DFT results

harmonic transition-state theory on r2SCAN+rVV10//rev-vdW-DF2 gives *CH3N(CH3)CH2CH(CH2)O → *CH3N(CH3)CH2CHCH2 + *O on theta-CuAl2(001) (Al-terminated) (remark: the same calculation in rev-vdW-DF2 missed its lab check on barriers) a common logarithm of the rate constant of the back reaction in s⁻¹ per site, at 300 °C and unit coverages of 0.1.

harmonic transition-state theory on optB88-vdW//rev-vdW-DF2 gives AlH(CH3)2Cl* + TiCl3* -> Al(CH3)2Cl* + TiHCl3* on Al-terminated Al3Ti (110) (remark: the same calculation in rev-vdW-DF2 missed its lab check on barriers; an adsorbate has partly split; further bonds break past the saddle) a common logarithm of the rate constant of the back reaction in s⁻¹ per site, at 300 °C and unit coverages of 5.4.

harmonic transition-state theory on rev-vdW-DF2 predicts that the reaction Ru(C2H4)Cl(CO)3* → RuCl(CO)3* + C2H4* on Ru(0001) (remark: this method missed its lab check on barriers; only an estimate, as no saddle converged) has a common logarithm of the rate constant of the back reaction in s⁻¹ per site, at 300 °C and unit coverages of 1.6.

harmonic transition-state theory on RPBE//rev-vdW-DF2 predicts that the reaction TiI4* + Al* → TiI3* + AlI* on Al-terminated γ-TiAl(110) (remark: may include the slab's own magnetism; DFT didn't follow the whole path) has a common logarithm of the rate constant of the back reaction in s⁻¹ per site, at 300 °C and unit coverages of -6.1.

harmonic transition-state theory on RPBE//rev-vdW-DF2 gives WOCl4* + SiI3* -> WOCl3* + SiClI3* on Si-terminated tetragonal WSi2 (112) (remark: the surface itself rearranges; an adsorbate has partly split; close to its periodic image, so may depend on the cell's size; the barrier may be far too high, as the path may not begin at the reactant's lowest pose; only an estimate, as no saddle converged; further bonds break past the saddle) a common logarithm of the rate constant of the back reaction in s⁻¹ per site, at 300 °C and unit coverages of 7.1.

harmonic transition-state theory on r2SCAN+rVV10//rev-vdW-DF2 predicts that AlHF(a) → AlF(a) + H(a) on the Rh(111) facet (remark: the same calculation in rev-vdW-DF2 missed its lab check on barriers; the slab's lower magnetic state isn't used) has a common logarithm of the rate constant of the back reaction in s⁻¹ per site, at 300 °C and unit coverages of 12.8.

harmonic transition-state theory on optB88-vdW//rev-vdW-DF2 gives the reaction Al(CH3CH(CH2)CH3)(EtCp)* → Al(EtCp)* + CH3CH(CH2)CH3* on Al/Co-terminated CoAl(110) (remark: the same calculation in rev-vdW-DF2 missed its lab check on barriers) a common logarithm of the rate constant of the back reaction in s⁻¹ per site, at 300 °C and unit coverages of 3.7.

harmonic transition-state theory on optB88-vdW//rev-vdW-DF2 gives the reaction NH* → H* + N* on Mo(110) precovered with 7.1 NH per nm² (1.12 nm² cell) (remark: the same calculation in rev-vdW-DF2 missed its lab check on clean surfaces' barriers; the layer has a lower arrangement that the search missed; the layer rearranges into a higher form than its reference, and a lower one may exist; the search may have missed a lower arrangement of the layer) a common logarithm of the rate constant of the back reaction in s⁻¹ per site, at 300 °C and unit coverages of 0.4.

harmonic transition-state theory on RPBE//rev-vdW-DF2 predicts that SiI4* → SiI3* + I* on Si-terminated tetragonal MoSi2(112) with 7.3 preadsorbed Si atoms/nm² (surface cell area 1.24 nm²) (remark: the surface itself rearranges; the layer rearranges into a lower form than its reference; the search may have missed a lower arrangement of the layer) has a common logarithm of the rate constant of the back reaction in s⁻¹ per site, at 300 °C and unit coverages of -2.5.

harmonic transition-state theory on optB88-vdW//rev-vdW-DF2 gives SiI2OCH3(a) → SiIOCH3(a) + I(a) on the Si-terminated (10-12) face of NbSi2 (remark: the same calculation in rev-vdW-DF2 missed its lab check on barriers; the surface itself rearranges) a common logarithm of the rate constant of the back reaction in s⁻¹ per site, at 300 °C and unit coverages of 8.3.

harmonic transition-state theory on RPBE//rev-vdW-DF2 gives TiCl4* + H* → TiCl3* + HCl* on the Si-terminated C49-TiSi2(021) surface (lattice parameters a < c < b) (remark: the surface itself rearranges; the path may rise further; only an estimate, as no saddle converged) a common logarithm of the rate constant of the back reaction in s⁻¹ per site, at 300 °C and unit coverages of 13.1.

harmonic transition-state theory on RPBE//rev-vdW-DF2 predicts that the Si2H6* + I* → SiH3SiH2* + HI* step on the (111) surface of Cu (remark: close to its periodic image, so may depend on the cell's size; only an estimate, as no saddle converged) has a common logarithm of the rate constant of the back reaction in s⁻¹ per site, at 300 °C and unit coverages of 10.8.

harmonic transition-state theory on RPBE//rev-vdW-DF2 gives the reaction Co(iPr-amd)2* → Co(CH3CH(CH3)NC(CH2)NCH(CH3)CH3)(iPr-amd)* + H* on Si-terminated CoSi2(111) (iPr-amd: N,N'-diisopropylacetamidinate) (remark: may be bound too weakly, as this method favours another spin) a common logarithm of the rate constant of the back reaction in s⁻¹ per site, at 300 °C and unit coverages of 0.8 and a log10 of the reactive sticking probability at 300 °C of -25.8.

harmonic transition-state theory on r2SCAN+rVV10//rev-vdW-DF2 predicts that scission of Si3H8* into SiH3SiHSiH3* and H* on the (011) face of IrSi terminated by Si (axes b < a < c) (remark: the same calculation in rev-vdW-DF2 missed its lab check on barriers; an adsorbate has partly split; it probably has a faster way to split; no saddle was found on the path) has a common logarithm of the rate constant of the back reaction in s⁻¹ per site, at 300 °C and unit coverages of -7.0.

harmonic transition-state theory on RPBE//rev-vdW-DF2 gives the reaction Ru(C6H6)(chd)* → Ru(C6H6)* + chd* on Al-terminated RuAl(100) (chd: 1,3-cyclohexadiene) (remark: a lower path, on which other bonds change too, may exist; a much lower path may exist; no saddle, and the path may rise further) a common logarithm of the rate constant of the back reaction in s⁻¹ per site, at 300 °C and unit coverages of -38.4 and a log10 of the reactive sticking probability at 300 °C of -39.1.

harmonic transition-state theory on RPBE//rev-vdW-DF2 gives the reaction Hf(NH2)Cl2* → HfCl2* + NH2* on Hf/N-terminated HfN(100) (remark: the program warned about an electronic state) a common logarithm of the rate constant of the back reaction in s⁻¹ per site, at 300 °C and unit coverages of 9.0.